DFT results

- a single B adatom on Ti(0001): PBEsol (remark: the program warned about an electronic state) closest Ti separation at the diffusion saddle point (lowest-barrier hop) 2.08 Å, vertical distance above the clean surface's outermost atom at the saddle of the minimum-barrier hop 1.13 Å, absolute value of the Hirshfeld-projected spin moment on the adatom, easiest-hop TS 0.01 μB